Calculated properties

* gaseous SbEt2⁺, singlet, cation of: diethylantimony: ωB97X-D3(BJ) center-to-ligand d_min(Sb–C) 2.096 angstrom, max. central atom-ligand distance d(Sb-C) 2.120 angstrom, θ(C–Sb–C) 99 deg
* gaseous SbMe2(iPr): PBE0-D3(BJ) shortest Sb-C bond in the coordination sphere of the central atom 2.158 angstrom, longest Sb-C bond length, centre to ligand 2.180 angstrom, IAO charge on the central Sb 0.70 e, net Bader charge on the Sb center 1.05 e